Calculated properties

TiAlN2 (I41/amd), interstitial C, another low site, C takes a site of N and pushes that atom out, C next to 3 Al and 3 Ti, host N displaced off the lattice sites, 0.04 Å from the nearest ideal N site
functional: r²SCAN
minimum C-Al distance: 2.04 Å
minimum C-Ti distance: 2.05 Å